When a beryllium dopant on an aluminum site in wurtzite aluminum nitride (charge 0, spin 1/2, about C3v symmetry, nucleus: Al with 4 N at 1.89 to 1.91 Å, 4.97 Å from the atom with the most spin, mean of 3 alike) is calculated with PBEsol on HSE06 geometries, the quadrupole coupling constant C_Q(²⁷Al) is 1.55 MHz and the local spin population from Voronoi analysis is 0.003 electrons. We ran r²SCAN on HSE06 geometries on Hf on Al's site next to Mg on Al's site in theta-Al2O3 (space group C2/m) (charge +1, spin 1/2, on the Al site with 6 O at a mean 1.93 Å and the Al site with 6 O at a mean 1.93 Å, about C1 symmetry, nucleus: Al with 6 O at 1.87 to 1.96 Å, 1.96 Å from the atom with the most spin) (remark: HSE06, which gave the structure, may spread the hole too far) and found that its quadrupole coupling constant C_Q(²⁷Al) is 2.95 MHz and its local spin population from Voronoi analysis is -0.006 electrons.